Task: estimate the RS-DDH result for $\mathrm{Sc_{La}}$ in TaLaBa$_2$O$_6$ [C2/m] (1 out of 4).
Answer: calculated widest band gap in the vicinity of the Fermi level 5.463 eV and calculated E$_{gap}$ (HOMO-LUMO) 5.463 eV